Simulation summary

Q: What does RPBE//rev-vdW-DF2 give for an adlayer of Al(CH3) on Al/Cu-terminated θ-CuAl2(101) (1.41 nm² cell) (remark: not checked against measurements)?
A: The integral formation energy per adsorbate at 0.7 nm⁻², Al(s)/CH4(g)/H2(g) references is 0.39 eV, the integral formation energy per adsorbate at 4.3 nm⁻², Al(s)/CH4(g)/H2(g) references is 0.35 eV, the integral formation energy per adsorbate at 5.7 nm⁻², Al(s)/CH4(g)/H2(g) references is 0.41 eV, the integral formation energy per adsorbate at 7.1 nm⁻², Al(s)/CH4(g)/H2(g) references is 0.49 eV, the integral formation energy per adsorbate at 8.5 nm⁻², Al(s)/CH4(g)/H2(g) references is 0.64 eV and the integral formation energy per adsorbate at 9.9 nm⁻², Al(s)/CH4(g)/H2(g) references is 0.82 eV.